Calculations on SrCaOTe [P4/nmm] with r2SCAN meta-GGA yield an EFG tensor eigenvalue Vzz for Te of 1.50 ×10²¹ V/m² and a Te-site field-gradient asymmetry parameter of 0.00.
With r2SCAN meta-GGA, we obtain for Sc2RhZn3 [R-3m] an interband contribution to ε2 at 0.5 eV of 69, an interband contribution to ε2 at 0.75 eV of 36, an interband contribution to ε2 at 1 eV of 25, an interband contribution to ε2 at 1.25 eV of 20, an interband contribution to ε2 at 1.5 eV of 17 and an interband contribution to ε2 at 2 eV of 17.
With HSE06 hybrid DFT, we obtain for Ca2InGaO5 [Cmc21] a theoretical min. direct gap of 4.16 eV and a theoretical Eg (with SOC) of 4.07 eV.
With r2SCAN meta-GGA, we obtain for Zr5Si2Te [I4/mcm] a modulus of elasticity in shear of 85.1 GPa, a Young's modulus (Y) of 210 GPa, a transverse contraction ratio of 0.23, a ρ_calc of 6.62 g cm⁻³, an inverse volume compressibility of 130 GPa and a universal anisotropy index A^U of 0.07.
Calculations on Sc5Ni2Bi [I4/mcm] with r2SCAN meta-GGA yield a bare plasma frequency ωpl of 1.66 eV, a root mean square (RMS) electron velocity on the Fermi surface of 1.58 ×10⁵ m/s, a ρλ of 31.5 ×10⁻¹⁶ Ω m², a ħω_p,min of 1.64 eV, an ωp,max of 1.66 eV and a product of resistivity and electron mean free path along the most favourable axis of 29.8 ×10⁻¹⁶ Ω m².
With r2SCAN meta-GGA, we obtain for Nb6Si5 [Ibam] a bare plasma frequency ωpl of 2.51 eV, a root mean square (RMS) electron velocity on the Fermi surface of 2.76 ×10⁵ m/s, a ρλ of 23.6 ×10⁻¹⁶ Ω m², a ħω_p,min of 2.01 eV, an ωp,max of 2.94 eV and a product of resistivity and electron mean free path along the most favourable axis of 18.9 ×10⁻¹⁶ Ω m².
With r2SCAN meta-GGA, we obtain for SrAl2Si2 [P63/mmc] (remark: metallic, and in good metals electrons carry most of the heat) a K/μ of 1.62, a longitudinal speed of sound of 6.30 km/s, a speed of sound (transverse waves) of 3.66 km/s, an average acoustic velocity of 4.06 km/s, a Debye temperature of 428 K and an amorphous limit of the lattice thermal conductivity of 0.95 W m-1 K-1.
With HSE06 hybrid DFT, we obtain for KEuS2 [R-3m] a theoretical min. direct gap of 1.53 eV.
Calculations on Rb5P3O10 [C2/c] with r2SCAN meta-GGA yield a number of electrons in occupied 4p states per Rb atom of 6.0, a Rb 4p-band center vs. VBM (occupied states) of -8.97 eV, a number of electrons in occupied 3p states per P atom of 1.1, a P 3p-band center vs. VBM (occupied states) of -4.86 eV, a number of electrons in occupied 2p states per O atom of 5.1 and an O 2p-band center vs. VBM (occupied states) of -2.45 eV.
With r²SCAN+U, we obtain for BaSr2Mn2Si4O14 [C2] a stiffness matrix element C46 of 4.4 GPa.
With r²SCAN+rVV10, we obtain for Cs3BP2 [C2/c] a B–P nearest-neighbor distance of 1.77 Å and a Cs–B nearest-neighbor distance of 3.36 Å.
Calculations on BiGaTe [Pm] with r²SCAN shifted to the HSE06 gap + spin-orbit coupling yield a refractive index along the b axis at 589 nm of 3.79, a refractive index (589 nm, 32° from c) of 3.78 and a refractive index n at 49° from [100] (λ = 589 nm) of 4.00.